First-principles data

diffusion of aluminum atoms along the Σ9 coincidence-site-lattice symmetric tilt boundary (221)[1$\bar{1}$0] in fcc rhodium by r2SCAN (remark: this method missed its lab check) → E$_{segr}$ vs the solute in its ground-state site in bulk Rh (<0 = bound) -0.09 eV